First-principles data

monolayer ZrSe2 on Co(10-10) by r2SCAN+rVV10 with HSE06 band edges (remark: this method failed a lab check: a barrier's change between two contacts, against spectra) → barrier height Φ_Bn 0.307 eV, barrier height Φ_Bp 0.736 eV
Cu on amorphous ZrO2 by r²SCAN (remark: a learned potential made the glass; this method failed a lab check: effective work function on HfO₂) → effective work function (EWF) 4.07 eV
P-4m2 Si3Ge(112) [diamond structure (110)] on Pnma La2TiO5(001) by r2SCAN+rVV10 with HSE06 band edges → valence band offset of Si3Ge with respect to La2TiO5 3.28 eV, conduction band offset of Si3Ge with respect to La2TiO5 -0.992 eV
InAs0.125P0.5625Sb0.3125/InAs0.25P0.4375Sb0.3125 on InAs0.1875P0.5Sb0.3125(001) by HSE06 + SOC → conduction band offset of InAs0.25P0.4375Sb0.3125 with respect to InAs0.125P0.5625Sb0.3125 -0.0379 eV, valence band offset of InAs0.125P0.5625Sb0.3125 with respect to InAs0.25P0.4375Sb0.3125 -0.0375 eV
β-AlGa0.75In0.25O3/β-Ga1.25Al0.75O3 (substrate: β-Ga2O3(001)) by a dielectric-dependent hybrid + SOC (remark: this method failed a lab check: barrier for holes) → valence band offset of β-AlGa0.75In0.25O3 with respect to β-Ga1.25Al0.75O3 -0.0961 eV
Al(111)/MgI2(0001) interface by r2SCAN+rVV10 (remark: this method failed a lab check: work of separation) → interface separation energy 0.253 J/m2
Pbcn W2C(010) on Pm-3m RuAl(110) by r2SCAN+rVV10 → interface separation energy 4.84 J/m2, minimum interfacial distance 2.05 Å, contact potential difference Φ(W2C) − Φ(RuAl) -0.156 eV
Nb3Si(100)/Cu(110) interface, lattice match 3 by r2SCAN+rVV10 → interface separation energy 3.56 J/m2, minimum interfacial distance 2.27 Å, contact potential difference Φ(Nb3Si) − Φ(Cu) -0.649 eV
Y2C(0001)/InGaZnO4(11-20) interface by r2SCAN+rVV10 (remark: this method failed a lab check: work of separation) → interface separation energy 3.16 J/m2
P-3m1 Ta2C(01-11) on Im-3 IrAs3(110) by r2SCAN+rVV10 → minimum interfacial distance 2.01 Å, dipole-induced potential shift at the interface 0.0195 eV
Hf5Ga2C3 [R-3m] by r²SCAN → computed E_gap 0.00 eV
Ba2SnO4(001)/InP(100) interface by r2SCAN+rVV10 → interface separation energy 0.942 J/m2, minimum interfacial distance 2.17 Å, dipole-induced potential shift at the interface -2.20 eV
Al(110)/HfTe2(0001) interface by r2SCAN+rVV10 → interface separation energy 0.490 J/m2, minimum interfacial distance 2.81 Å, contact potential difference Φ(Al) − Φ(HfTe2) -0.806 eV
BeS(110)/KBr(110) interface, lattice match 3 by r2SCAN+rVV10 → interface separation energy 0.504 J/m2, minimum interfacial distance 2.31 Å, dipole-induced potential shift at the interface 1.73 eV
ZrW2(111)/Cu(111) interface, lattice match 2 by r2SCAN+rVV10 → interface separation energy 4.27 J/m2, minimum interfacial distance 2.51 Å, contact potential difference Φ(ZrW2) − Φ(Cu) 0.292 eV
Al(100) contact to ZnGa2S4(100) by r2SCAN+rVV10 with HSE06 band edges (remark: this method failed a lab check: a barrier's change between two metals on one substrate) → barrier height Φ_Bn 1.40 eV, barrier height Φ_Bp 2.17 eV
single-layer MoSSe (Se side down) supported on Pb(111) by r2SCAN+rVV10 with HSE06 band edges (remark: this method failed a lab check: a barrier's change between two contacts, against spectra) → barrier height Φ_Bn 0.607 eV, barrier height Φ_Bp 1.34 eV
Hf3Ni on amorphous HfSiO4 by r2SCAN with HSE06 band edges (remark: a learned potential made the glass; doubtful) → barrier height Φ_Bp 4.77 eV
Sc3AlO6 [R3] by r²SCAN → E_f -3.65 eV per atom
PtSi(100) contact to Ba2ZrS4(001), lattice match 2 by r2SCAN+rVV10 with HSE06 band edges (remark: this method failed a lab check: a barrier's change between two metals on one substrate) → barrier height Φ_Bn -0.510 eV, barrier height Φ_Bp 1.87 eV
GaSiO3 [P-31m] by HSE06 with spin-orbit coupling where it matters, over all directions → conduction-band effective mass 0.42 m_0
Pt(111)/AgInSe2(101) interface by r2SCAN+rVV10 → minimum interfacial distance 2.38 Å, dipole-induced potential shift at the interface 0.673 eV
CaBr2(010)/MgO(100) interface by r2SCAN+rVV10 → interface separation energy 0.180 J/m2, minimum interfacial distance 3.08 Å, dipole-induced potential shift at the interface -0.0430 eV
Bi2O2Se(101) covered by InN(11-20) by r2SCAN+rVV10 with HSE06 band edges → valence band offset of InN with respect to Bi2O2Se -0.357 eV, conduction band offset of InN with respect to Bi2O2Se -0.621 eV